DFT results

Compound & Space group & System & Method & Remark & Result \\
\hline
Bi$_{2}$LiY & P4/nmm, No. 129 & - & r2SCAN meta-GGA & - & enthalpy of formation -0.73 eV/atom \\
Ca$_{9}$FeO$_{10}$ & C2/m, No. 12 & - & r²SCAN+U & the magnetic order is undecided & highest magnetic moment on any atom 3.52 μ_B; volume magnetization μ$_{0M}$ 0.17 T; energetic preference for ferromagnetism over the lowest-lying alternative ordering 0.0 meV per magnetic atom \\
Ti3InN & Pm-3m & - & r2SCAN meta-GGA & - & spin polarization of the current (negative for minority spin) 0.00 %; minimum plasma frequency over all directions 1.00 eV; maximum plasma frequency over all directions 1.00 eV; ρλ product 67.7 10⁻¹⁶ Ω m²; resistivity–mean free path product along the most favorable axis 67.7 10⁻¹⁶ Ω m²; worst-axis ρλ product 67.7 10⁻¹⁶ Ω m² \\
MoN$_{2}$Zr$_{2}$ & I4/mmm, No. 139 & (001)-oriented surface & DFT (PBEsol) & - & surface energy per unit area 1.64 J/m2 \\